Simulation summary

adsorbate-free Pt(111), O atom (bonded to O, and to Pt of the surface) of intact adsorbed O2, coverage 0.94 per nm² by PBEsol ΔSCF on r2SCAN+rVV10 geometries → EB(O 1s) (EF = 0, calibrated to one experimental line) 530.82 eV
hydroxylated α-cristobalite SiO2(101) with 4.9 single silanols per nm², etch step (*CH2)SiF2(CH3) + HF(g) + H2O(g) → *CH3 + H2O(g) + SiF3(CH3)(g) (HF breaking the last Si-C back bond, with H2O as the proton's relay), 1.63 nm² cell by r2SCAN+rVV10 → zero-point correction to the activation barrier from the adsorbed state -0.08 eV, zero-point energy correction to the transition-state energy, relative to the separated reactants 0.12 eV, zero-point correction to the co-adsorption energy of both molecules before reaction 0.19 eV, zero-point energy correction to the reaction energy, from separated reactants to separated products 0.08 eV
Si-site La near the boundary between SiO2 and polar-face 4H-SiC, 0.9 Å into the 4H-SiC from interface 2, the C face, (000-1), of 4H-SiC against SiO2, at a site bonded to 4 C by HISS (remark: one site in one model; a metastable level in HSE06; includes a wider rearrangement of the stack; not converged with the cell's size; its depth differs with its charge) → E(-2/-3) − EV in terms of the 4H-SiC valence band edge 1.59 eV
aqueous conversion of [ReO3(C4H5O6)(H2O)] (distorted octahedral, singlet, ligand bound by 1 alcohol O and 1 carboxyl O, protonated at alcohol O and carboxyl O ×2) to [ReO3(C4H5O6)] (trigonal bipyramidal, singlet, ligand bound by 1 alcohol O and 1 alcohol OH, protonated at carboxyl O ×2 and coordinated alcohol O), balanced by liquid water; ligand, in any protonation state: L-tartrate by LC-ωPBE-D3(BJ)/SMD//B3LYP-D4 with no outer waters (remark: not checked against measurements) → standard Gibbs energy difference (products − reactants) at 25 °C -10.3 kJ mol⁻¹